Relaxed structures from a DFT study of Ag on Zn's site next to Sn on Zn's site in ZnO (P63mc)

They can include metastable forms, forms that only their symmetry keeps from distorting, and reference structures, such as a clean host or a free molecule. Many lattices were held, and may come from another functional. Learned potentials proposed many of the starting structures, and made any amorphous part.

A supercell with the defect (1 Ag, 70 O, 1 Sn and 68 Zn atoms, charge +2, net moment 1 μB), relaxed in HSE06:
140
Lattice="0 11.2078 -5.2115 8.0885 -8.4059 -5.2115 -8.0885 -8.4059 -5.2115" pbc="T T T"
O 0.001 -9.353 -13.634
O -0.026 -3.713 -13.61
Zn -0.01 -7.473 -13.082
Zn -1.645 -4.658 -13.007
Zn 1.609 -4.625 -13.038
Zn -3.248 -1.87 -13.05
Zn -0.017 -1.838 -12.983
Zn 3.206 -1.843 -12.983
O -0.017 -13.029 -11.05
O 0.019 -7.462 -11.112
O 3.231 -7.472 -11.081
O 1.618 -4.686 -11.078
O -3.235 -1.871 -11.074
O -1.592 0.93 -11.064
O 4.854 0.923 -11.062
O -1.622 -10.252 -11.038
O 1.617 -10.266 -11.036
O -3.243 -7.466 -11.048
O -1.622 -4.675 -11.041
O 0.005 -1.867 -11.007
O 3.222 -1.868 -11.009
O 1.627 0.92 -11.038
O -4.771 0.888 -10.945
Sn -6.446 1.926 -10.669
Zn -1.6 -6.551 -10.452
Zn -1.639 -12.109 -10.414
Zn 1.605 -12.119 -10.396
Zn 0.007 -9.317 -10.435
Zn 1.62 -6.546 -10.432
Zn 0.003 -3.753 -10.441
Zn -3.236 -3.741 -10.443
Zn 3.228 -3.749 -10.429
Zn -4.849 -1.047 -10.384
Zn -1.627 -0.934 -10.433
Zn 1.615 -0.93 -10.375
Zn 4.847 -0.935 -10.415
Zn -3.117 1.898 -10.371
Zn 0.022 1.87 -10.434
Zn 3.239 1.864 -10.435
Zn 6.399 1.889 -10.393
Zn -0.105 -14.83 -10.347
O -6.44 1.903 -8.618
O 0.024 -9.333 -8.458
O -1.609 -6.56 -8.475
O 1.631 -6.556 -8.464
O 0.001 -3.765 -8.456
O -6.481 -3.728 -8.46
O -3.232 -3.708 -8.472
O -1.633 -0.924 -8.453
O -0.003 1.867 -8.453
O 3.247 1.87 -8.454
O -1.654 4.609 -8.466
O 1.611 4.643 -8.464
O 4.843 4.68 -8.461
O -1.635 -12.133 -8.436
O 1.599 -12.141 -8.424
O -3.209 -9.326 -8.442
O 3.254 -9.349 -8.446
O 4.873 -6.562 -8.441
O -4.813 -6.475 -8.448
O 3.243 -3.754 -8.449
O 6.454 -3.724 -8.44
O -4.874 -0.944 -8.435
O 1.62 -0.935 -8.357
O 4.862 -0.925 -8.439
O -3.232 1.857 -8.425
O 6.462 1.888 -8.426
O -4.843 4.689 -8.4
Zn -1.641 -4.693 -7.878
Zn -0.044 -1.903 -7.894
Zn 3.279 -1.901 -7.855
Zn 1.624 0.984 -7.85
Zn -4.719 -10.309 -7.808
Zn -1.574 -10.263 -7.831
Zn 1.631 -10.269 -7.812
Zn 4.859 -10.293 -7.824
Zn -3.223 -7.453 -7.82
Zn 0.01 -7.471 -7.829
Zn 3.243 -7.483 -7.825
Zn 1.629 -4.695 -7.85
Zn 4.857 -4.692 -7.818
Zn -4.84 -4.601 -7.82
Zn -6.481 -1.879 -7.786
Zn -3.24 -1.861 -7.816
Zn 6.466 -1.866 -7.797
Zn -4.837 0.915 -7.829
Zn -1.603 0.933 -7.809
Zn 4.852 0.936 -7.809
Zn -3.251 3.711 -7.78
Zn -0.017 3.734 -7.829
Zn 3.238 3.735 -7.832
Zn -1.724 6.45 -7.81
Zn 1.593 6.483 -7.839
O -0.008 -7.476 -5.852
O -1.682 -4.706 -5.902
O 1.629 -4.694 -5.87
O -0.025 -1.909 -5.862
O 3.225 3.749 -5.856
O 1.599 6.547 -5.868
O -3.271 -7.483 -5.839
O 3.241 -7.482 -5.848
O 6.488 -7.474 -5.838
O 4.851 -4.667 -5.835
O -4.867 -4.624 -5.847
O -3.243 -1.86 -5.847
O 3.243 -1.876 -5.824
O -1.608 0.936 -5.835
O 1.616 0.952 -5.82
O -3.243 3.719 -5.816
O -0.011 3.743 -5.848
O -1.64 6.52 -5.846
O -6.477 -7.309 -5.691
Zn 1.601 -0.938 -5.654
O -0.02 9.316 -5.622
Zn -0.036 -3.83 -5.354
Zn -1.638 -0.928 -5.255
Zn -1.621 -6.55 -5.226
Zn 1.619 -6.561 -5.231
Zn 4.843 -6.538 -5.227
Zn 3.224 -3.76 -5.226
Zn -3.236 -3.716 -5.215
Zn -4.859 -0.928 -5.21
Zn 4.863 -0.913 -5.213
Zn -3.243 1.852 -5.207
Zn -0.016 1.891 -5.209
Zn 3.255 1.896 -5.217
Zn -1.634 4.653 -5.199
Zn 1.606 4.662 -5.223
Zn -0.034 7.383 -5.172
Zn -4.756 -6.419 -5.136
O -0.106 -3.984 -3.377
O -1.622 -0.94 -3.276
O -3.266 -3.745 -3.238
O 3.185 -3.716 -3.231
O -0.005 1.898 -3.224
Ag 0.193 -2.028 -2.904
Zn -1.6 0.923 -2.603
Zn 1.646 1.178 -2.574
Zn -0.018 3.784 -2.601
O 1.757 -0.755 -2.389
